Calculated properties

[PBE0-D3(BJ) on r2SCAN+rVV10 geometries] glassy As2Se3, reaction As-As + HF → As-F + H-As of one molecule with one As-As bond, representative site, As–As bond 2.46 Å, attacked As bound to 2 Se and 1 As, leaving As bound to 2 Se and 1 As at 88° and 105° to the bond (remark: barely checked against measurements; a learned potential made the glass; probably about 0.2 eV too low, to judge by coupled cluster on molecules; the highest of 2 saddles): transition-state energy (relative to the free gas and the empty glass) = 1.67 eV, activation barrier (from the molecule's lowest state beside the bond) = 2.07 eV
[DD-r2SCAN] cubic O3Sc2, fluorine atom occupying an oxygen lattice site, net spin moment: 1 μB for charge 0, 0 μB for charge -1 (remark: such values missed their lab check): vertical photoionization energy (electron release from charge -1) = 1.71 eV, vertical emission energy if radiative (hole capture at charge -1) = 5.01 eV
[r2SCAN+rVV10] Si-rich a-SiN:H with 13 at.% H (Si52N56H16 model), one triplet O2 molecule, at rest in the deepest energy well of a single cell, centered 2.36 Å from the closest atom of the undisturbed matrix, with a closest contact of 2.46 Å between O and H (remark: the glass is a bond-switching model; the search can miss sites where the gas takes an electron or reacts): harmonic wavenumber of the guest with the glass held still (highest mode) = 1570 cm-1, harmonic wavenumber of the guest with the glass held still (2nd highest mode) = 150 cm-1, harmonic wavenumber of the guest with the glass held still (3rd highest mode) = 120 cm-1, harmonic wavenumber of the guest with the glass held still (4th highest mode) = 80 cm-1, harmonic wavenumber of the guest with the glass held still (5th highest mode) = 60 cm-1, harmonic wavenumber of the guest with the glass held still (6th highest mode) = 50 cm-1
[r2SCAN molecular dynamics] H/Si(110) (initially one H atop each surface Si) with 4.8 × 10¹⁴ cm⁻² of the H replaced by F, recoil ejection of F from the surface, F atom 0.01 Å below the topmost atom, with 1 F-Si bond to the surface, recoil along the outward surface normal, 1.25 nm² cell, 0 K (remark: not checked against measurements): outward kinetic energy left to the F once it has escaped (estimated after a recoil of 7.096 eV) = 0.13 eV, outward kinetic energy left to the F once it has escaped (estimated after a recoil of 8.381 eV) = 1.78 eV
[harmonic transition-state theory on optB88-vdW//rev-vdW-DF2] reaction MoO2(acac)2* → MoO2(acac)* + acac* on Mo(110) precovered with 4.6 O per nm², 1.75 nm² cell, acac: acetylacetonate (remark: the same calculation in rev-vdW-DF2 missed its lab check on clean surfaces' barriers; DFT didn't follow the whole path; may be too fast, as any rise to the separated fragments isn't counted; further bonds break past the saddle): log10 of the forward rate constant in s⁻¹ (200 °C) = 2.8, log10 of the forward rate constant in s⁻¹ (300 °C) = 4.6, log10 of the forward rate constant in s⁻¹ (400 °C) = 5.9, log10 of the reaction probability per collision from the gas (300 °C, if the layer doesn't block it) = 0.0
[HISS + transition-state theory with a kT/h prefactor] SiO2 on Si(001), Si dangling bond (backed by three Si, a centre of the Pb family) near the interface, 0.9 Å into the Si from interface 1, total charge 0, reaction: Si-F + H2O → Si-OH + HF (remark: one path at one site in one model; the reactants have a lower arrangement; not checked against measurements): log10 of the zero-point-corrected forward rate per second (at 125 °C) = 1.8, log10 of the zero-point-corrected forward rate per second (at 400 °C) = 6.6
[DFT-HSE06] c-BN, Cr_i diffusion, path: the lowest for long-range travel, charge 0 (remark: not checked against measurements): lowest principal value of the saddle's elastic dipole less the ground state's orientation average (positive if it expands the crystal) = -29.5 eV, middle principal value of the saddle's elastic dipole less the ground state's orientation average (positive if it expands the crystal) = 3.5 eV, highest principal value of the saddle's elastic dipole less the ground state's orientation average (positive if it expands the crystal) = 47.4 eV
[DFT-HSE06] (V_O + 2H) defect near the interface of orthorhombic Hf0.5Zr0.5O2(100) on an amorphous SiO2 layer, 5.7 Å from interface 1 on the amorphous SiO2 side (remark: one site in one model; a metastable level; the passivant doesn't stay bonded at the defect; includes a wider rearrangement of the stack; this method missed its lab check): transition level above valence band of orthorhombic Hf0.5Zr0.5O2 (+4/+3) = 1.76 eV
[rev-vdW-DF2] reaction Al(N(CH3)2)2(dmap)* → Al(N(CH3)2)2* + dmap* on Al-terminated NiAl(100), dmap: 1-dimethylamino-2-propoxide (remark: this method missed its lab check): activation barrier from the adsorbed reactant = 0.42 eV, energy of the transition state relative to the gas-phase reactant = -2.90 eV
[r2SCAN+rVV10] diamond(100)-(2×1), with one H on each dimer atom, after replacing 11.9 H per nm² by Br, removal of one surface atom as CBr4(g), 1.01 nm² cell (remark: not checked against measurements; a rebuilt layer, which a real surface needn't reach; an upper bound): removal energy (at the easiest site found, with any ligands taken from the surface) = 5.10 eV
[TASK on r2SCAN+rVV10 geometries] MoS2 (2H polytype, P63/mmc) containing 5.8×10²⁰ Nb atoms per cm³ on 3.12% of its Mo lattice sites, bulk layered host at its undoped r2SCAN+rVV10 lattice constants, regularly spaced neutral dopants, without spin-orbit effects (remark: not checked against measurements): Fermi level below the valence band edge = 0.307 eV, Fermi level below the conduction band edge = 1.490 eV
[BEEF-vdW on rev-vdW-DF2 geometries] bare monoclinic ZrO2(001), ordered monolayer of the thiol C10H5F17S (R-SH → RS* + H*, R = 1H,1H,2H,2H-perfluorodecyl, H* on a surface anion), 2.48 molecules per nm², 2 per cell (remark: not checked against measurements; the surface may rebuild to a lower form; includes a rearrangement of the surface): reaction energy per molecule (from the uncoated surface and the gas, negative if favourable) = -1.95 eV
[r2SCAN+rVV10] glassy HfSiO4, reaction Hf-O + HBr → Hf-Br + H-O of one molecule with one Hf-O bond, attack on Hf bonded to 6 O, cleaving one typical 2.17 Å bond to O that links 3 Hf, at 104° and 121° to that bond (remark: this method missed its lab check on reaction energies; a learned potential made the glass; other bonds change too; the search is unsure in glasses with a metal; the molecule falls apart with no barrier): reaction energy (from the free gas and the empty glass, negative if favourable) = 0.53 eV
[RPBE//rev-vdW-DF2] CH3N(CH3)CH2CHCH2 adsorbate on Ni2Al3(10-11), Al-terminated (remark: the same calculation in rev-vdW-DF2 missed its lab check on binding energies): harmonic free energy of adsorption at 10 Pa (200 °C) = 0.19 eV, harmonic free energy of adsorption at 10 Pa (300 °C) = 0.51 eV, harmonic free energy of adsorption at 10 Pa (400 °C) = 0.82 eV
[harmonic transition-state theory on rev-vdW-DF2] N2H4* dissociation to 2 NH2* on the Ru(10-15) surface covered with 8.9 NH per nm², surface cell area 1.35 nm² (remark: this method missed its lab check on clean surfaces' barriers; the layer rearranges into a higher form than its reference, and a lower one may exist; any barrier to entering the layer is left out): log10 of the reaction probability per collision from the gas (300 °C, if the layer doesn't block it) = -0.2
[PBEsol on HSE06 geometries] tetragonal O3SrTi, ruthenium atom occupying a titanium lattice site, charge 0, spin 1, about C1 symmetry, nucleus: Ru with 6 O at 1.90 to 2.01 Å, part of the defect and with the most spin (remark: transition-metal guests' couplings missed their lab check; some of the distortion may be the host's own; the orbital term is left out, and may be large): isotropic ¹⁰¹Ru hyperfine coupling a = 45.5 MHz, axial ¹⁰¹Ru hyperfine coupling b (A∥ = a + 2b) = -14.6 MHz